DFT results

Compound	Symmetry	Theory	Volume [Å³ per atom]
monoclinic SrBiO2(NO3)	Cm	DFT (r2SCAN)	15.0